Within r2SCAN, Y3Pd2In7 [R-3m, rhombohedral] is found to have a ΔEf of -0.55 eV atom⁻¹.

Within PBEsol, ordered Hf1.5Ti0.5Ru [Amm2, orthorhombic] is found to have a ΔEf of -0.44 eV atom⁻¹.

Within r2SCAN, W3Ta2TiAl2 [Pm, monoclinic] is found to have a ΔEf of -0.14 eV atom⁻¹.

Within vdW-DF2, Ti4AuC2As [P-6m2, hexagonal] (remark: doubtful: it includes the strain energy of another functional's geometry) is found to have a ΔEf of -0.70 eV atom⁻¹.

Within SevenNet-l3i5 (machine-learned potential), Zn9Se8 [Fm-3m, cubic] is found to have a ΔEf of -0.50 eV atom⁻¹.

Within LDA, Ca2Cu [Pnma, orthorhombic] is found to have a ΔEf of -0.02 eV atom⁻¹.

Within PBEsol, Tl2CuNiCl6 [P-3m1, trigonal] (remark: doubtful) is found to have a ΔEf of -0.75 eV atom⁻¹.

NiIrGe2 [P21/m, monoclinic] was studied in TM (remark: doubtful: it includes the strain energy of another functional's geometry), where its ΔEf equals -0.27 eV atom⁻¹.